First-principles data

crystal, symmetry, functional, atomic volume [Å³/atom]
tetragonal PbGaAlS4, "P4/nbm, no. 125", B3LYP, 25.1
cubic HfPdCuSn, "F-43m, no. 216", r2SCAN, 17.0